Computed values

r²SCAN gives La2Pd2SiAs(11-20) surface (space group No. 187) (slab thickness = 6.4 Å) a workfunction of 3.4 eV.
HSEsol predicts that a freestanding sheet of TaBSe (space group No. 166) (thickness of 2 layers) has a workfunction of 4.9 eV.
r²SCAN+D3(BJ)-ATM predicts that La2ScTe2S2(100) surface (space group No. 139) (slab thickness = 4.8 Å) has a workfunction of 3.3 eV.
vdW-DF-cx gives La2Zr3Zn2(11-20) surface (space group No. 160) (slab thickness = 10.2 Å) a workfunction of 2.4 eV.
r²SCAN predicts that ScCoPdAl(110) surface (space group No. 216) (slab thickness = 8.7 Å) (remark: doubtful) has a workfunction of 3.9 eV.
LDA gives the (110) surface of Ba2ZnSn (space group Fm-3m) (5.8 Å film) a workfunction of 2.7 eV.
HSE03 gives Ir3Rh(111) surface (space group No. 221) (slab thickness = 17.6 Å) a workfunction of 5.4 eV.
GGA-PBEsol gives NbMoSi(001) surface (space group No. 62) (slab thickness = 8.0 Å) a workfunction of 4.5 eV.